According to PET-OMAD-S (machine-learned potential), Ga2ZnMgSr (I-4m2, #119) has a bulk modulus of 47 GPa. At the HSE06 level, Ni5Pt4 (I4/mmm, #139) shows a calculated band gap of 0.00 eV. According to HISS+SOC, the (110) face of SnTa2O6 (C2/m, #12) (10.6 Å thin film) (remark: doubtful: the cells may differ in a second way, such as a distortion that only some of them made, so their differences needn't come from the stated change) has a calculated band gap of 4.15 eV. At the HSE06+D3(BJ) level, Ru substituting for Ta (site 1 of 3) in TaSe2 (P-6m2) (1 in 16) (remark: doubtful: the cells may differ in a second way, such as a distortion that only some of them made, so their differences needn't come from the stated change) shows a substitution energy of 0.29 eV. According to r²SCAN+SOC, the (001) face of Hf2Sc3N4 (C2/m, #12) (20.2 Å thin film) (remark: doubtful: it includes the strain energy of another functional's geometry) has a surface energy of 2.13 J/m2. According to SOGGA, the (10-10) face of kotulskite (PdTe) (7.2 Å thin film) has a surface energy of 0.58 J/m2. At the PBEsol level, a Sn atom occupying a Sb lattice site (SnSb) (site 6 of 8) in GaIn3Sb4 (Cm, #8) (1/24 substitution) shows a substitution energy of 0.62 eV. At the PBEsol level, the (100) face of AlCuPt2 (I4/mmm, #139) (6.0 Å thin film) shows a density of states within about 0.2 eV of the Fermi level of 0.360 states/eV per atom. According to HSE12, Eu2PBr (R-3m) has a magnetic moment of 3.50 μB/atom. According to HSE06, the (11-20) surface of CoPdNi2 (P3m1) (5.1 Å film) (remark: doubtful: the run may have ended in a false, metastable or unconverged electronic or spin state) has a density of states within about 0.2 eV of the Fermi level of 0.255 states/eV per atom, a spin polarisation near the Fermi level of -1.11 % and a largest spin moment on one atom of 2.299 μB. According to SevenNet-l3i5 (machine-learned potential), the (10-10) face of GaPd2La (R-3m, #166) (7.6 Å thin film) has a surface energy of 0.89 J/m2. At the LDA level, the (100) surface of KBH4 (P42/nmc) (9.3 Å film) shows an electron affinity of 1.39 eV. At the r²SCAN+rVV10 level, a Sc atom occupying a Se lattice site (ScSe) (site 2 of 2) in ε-InSe (1/16 substitution) (remark: doubtful: the moment doesn't fit the electron count, so bands are partly filled on this k-mesh) shows a net spin moment of the cell of 0.558 μB and a largest spin moment on one atom of 0.325 μB. According to PBEsol, a Ca atom occupying a Sr lattice site (CaSr) in Ga4Ir2RuSr (R-3m, #166) (1/4 substitution) has a density of states within about 0.4 eV of the Fermi level of 0.398 states/eV per atom. At the r2SCAN level, a Cu atom occupying a Cd lattice site (CuCd) in Cd2OSe (I-42d, #122) (1/16 substitution) shows a net spin moment of the cell of 1.001 μB and a largest spin moment on one atom of 0.438 μB. At the r²SCAN0 level, neutral antisite Sb on the P sublattice (SbP) (site 3 of 4) in Ga7P4Sb3 (Cm, #8) (42-atom supercell) shows a calculated widest gap near the Fermi level of 1.012 eV and a calculated gap between filled and empty levels of 1.012 eV. According to PBEsol, a (100) film of Al2NbTa2 (about 14 Å thick, orientation given in the ordered crystal's axes, with zinc in place of the outermost aluminum) has a mean distance to the nearest neighbour of 2.585 Å, a height between the outermost atoms of 12.49 Å and a distance from a replaced site to the nearest atom of the rest of the film of 2.480 Å. According to rVV10, a sheet of SnWS4 (Cm, #8) (1-layer) has a cleavage energy of 0.42 J/m2. At the BEEF-vdW level, LiAlS2 (I-42d) shows a volume of 20.0 Å³/atom. According to BEEF-vdW, the (10-10) face of AlAu2Hf (P6_3/mmc, #194) (11.4 Å thin film) has a work function of 4.40 eV. According to LDA, the (010) face of Rh2CaB2 (Fddd, #70) (4.6 Å thin film) (remark: doubtful: it includes the strain energy of another functional's geometry) has a surface energy of 1.99 J/m2. According to r2SCAN, Ta3MoAs3P (Cm) has a density of states within about 0.4 eV of the Fermi level of 0.359 states/eV per atom. According to PBEsol, Mg4N2HF (Imma, #74) has a volume of 11.1 Å³/atom. At the PBE0 level, a neutral vacant Ir site (VIr) in IrFr4O4 (C2/m, #12) (36-atom supercell) (remark: not the ground state; doubtful) shows a calculated widest gap near the Fermi level of 0.634 eV. At the HSE06 level, a vanadium atom occupying a Sn lattice site in a sheet of Sn2TiS6 (12.5% V doping) shows an electron affinity of 6.01 eV. According to HISS, the (100) surface of FrAgF5 (C2/m) (13.3 Å film) has a calculated band gap of 0.00 eV. According to PBEsol, Au2Ca2AsSb (P3m1, #156) (remark: without LO-TO splitting) has a highest zone-center phonon of 214 cm-1. According to MS1, the (001) face of TaLuO4 (C2/m, #12) (13.4 Å thin film) (remark: doubtful: it includes the strain energy of another functional's geometry) has a surface energy of 1.20 J/m2. At the PBEsol level, an In atom occupying a vanadium lattice site (In_V) (4-fold site) in VSc2O5 (I-4, #82) (1/5 substitution) shows a density of states within about 0.4 eV of the Fermi level of 0.214 states/eV per atom, a spin polarisation near the Fermi level of 94.80 %, a net spin moment of the cell of 3 μB and a largest spin moment on one atom of 0.591 μB. According to PBEsol, Sn4CdTe5 (I4/m, #87) has a bulk modulus of 48 GPa. According to HSE06, the (100) face of Y4SiGeS2 (I-4m2, #119) (14.1 Å thin film) has a work function of 3.82 eV. According to HSE06, the neutral Sr self-interstitial (Sr_i) in Ti2CaSrN4 (P4mm, #99) (32-atom supercell) (remark: doubtful) has a net spin moment of the cell of 0.500 μB and a largest spin moment on one atom of 0.113 μB.